Calculated properties

| crystal | space group | method | volume [Å³ per atom] |
|---|---|---|---|
| LaK₃I₃Br₃ | R3, rhombohedral | r²SCAN+rVV10 | 43.2 |
| Al₂Ni₃V | P-3m1, trigonal | r2SCAN | 11.8 |